First-principles data

| Crystal | Symmetry | System | Method | Remark | Result |
|---|---|---|---|---|---|
| Ru2Al3 | I4/mmm | - | TASK | not checked against measurements | areal ballistic conductance for transport normal to the (001) plane 0.268 ×10¹⁵ S/m²; areal ballistic conductance for transport normal to the (100) plane 0.488 ×10¹⁵ S/m²; areal ballistic conductance for transport normal to the (110) plane 0.514 ×10¹⁵ S/m²; areal ballistic conductance for transport normal to the (101) plane 0.480 ×10¹⁵ S/m²; areal ballistic conductance for transport normal to the (111) plane 0.511 ×10¹⁵ S/m²; mean ballistic G/A, averaged over all planes 0.438 ×10¹⁵ S/m² |
| pseudomorphic Zr on Hf(0001) | - | 2 monolayers | r2SCAN+rVV10 | the slab's magnetism may be an artefact | work function, φ 4.12 eV; shortest distance between the first layer and substrate Hf atoms 3.20 angstrom; surface-layer spin moment per atom, magnitude, from Hirshfeld analysis 0.95 Bohr magnetons; Ed − EF of the surface layer 1.45 eV |
| cyclo[CCHCHCHCH](ads) on TaSi2(10-12), Si-terminated | - | - | rev-vdW-DF2 | this method missed its lab check | E_form using CH4 gas and H2 gas as references 5.28 eV |
| clean (100)-oriented TiN surface | - | RuO4 adsorbed on a full inhibitor layer of trichloro(propyl)silane (bound by Si(nPr)Cl3 → SiC3H7Cl2* + Cl*; 1.7 per nm²), 1.78 nm² supercell | rev-vdW-DF2//r2SCAN+rVV10 | not checked against measurements; its electronic state is in doubt | molecular adsorption energy (negative if bound) -5.08 eV |
| cubic GaAs | - | Hf at the Ga position (Hf_Ga), charge +1, atom: As with 4 Ga at 2.45 to 2.46 Å, 4.7 Å from the defect | r²SCAN | - | As Bader charge q (ground state) -0.66 e; change in As Bader charge relative to the perfect crystal 0.01 e |
| hydroxylated (-111) surface of monoclinic ZrO2, bearing 4.5 bridging OH groups per square nanometre | - | reaction O-Zr(NMe2)3* → O-Zr(NMe2)(NMeCH2)* + HNMe2 (hydrogen transfer between ligands; following O-H* + Zr(NMe2)4 → O-Zr(NMe2)3* + HNMe2; the grafted Zr is bonded to two O of the surface), 1.33 nm² surface cell | HSE06-D3(BJ)//r2SCAN+rVV10 | not checked against measurements | activation energy 1.59 eV; Ea,rev (from adsorbed products) 0.65 eV; Ea,overall incl. desorption (largest energy increase from any state to a later one) 2.15 eV |
| gaseous SrCl2⁺ | - | doublet, cation of: strontium dichloride | ωB97X-D3(BJ) | - | zero-point vibrational energy 0.048 eV |
| clean Si(001)-(2×1) surface | - | reaction NH3(g) → NH2* + H* (dissociative adsorption) at the two atoms of one dimer (bare Ge and bare Ge), 2.36 nm² surface cell | r2SCAN+rVV10 | this method missed its lab check on barriers; the adsorbed state is at another site | activation barrier relative to the adsorbed state 1.69 eV |